{"formula": "Th₂₅LaBa₅P₃₂", "sg": "P2/m, No. 10", "case": "species: Ba", "xc": "r²SCAN", "energy to give off solid Ba [eV per Ba atom]": 1.91, "mass that the first step gives off as Ba [%]": 9.0}